* Ir<sub>2</sub>In<sub>3</sub>, (0001) thin film, roughly 11 angstroms thick: DFT-LDA calculated band gap 0.00 eV
* Co<sub>2</sub>NiAl (I-4m2, #119): GGA-PBEsol formation energy -0.28 eV per atom
* ScIr<sub>2</sub>NiB (P4/mmm, #123), neutral missing B atom (VB), supercell size: 30 atoms, reference: pure elements: r2SCAN+rVV10 (remark: doubtful: it includes the strain energy of another functional's geometry) formation energy 0.61 eV
* Mg2Sc3Zr (P4/mmm): HSE calculated band gap 0.00 eV
* Cs3RbNa2As2 (P3m1): GGA-PBEsol bulk modulus 12 GPa
* PtIn6 (P4/mmm), Fe substituting for Pt, 1 in 4: GGA-PBEsol density of states within about 0.4 eV of the Fermi level 0.513 states/eV per atom, spin polarisation near the Fermi level -7.05 %, net spin moment of the cell 1.981 μB, largest spin moment on one atom 2.017 μB
* Sc<sub>2</sub>GeTe (R-3m, #166), neutral missing Sc atom (VSc), 28-site supercell: r²SCAN mean outward shift of the defect site's first shell of neighbours -0.038 Å, largest shift of a host atom 0.079 Å
* RbLiMoO<sub>4</sub> (Cc, #9), Pd atom occupying a Li lattice site (PdLi), on 1 of 4 sublattice sites: r²SCAN calculated widest gap near the Fermi level 1.346 eV, calculated gap between filled and empty levels 1.302 eV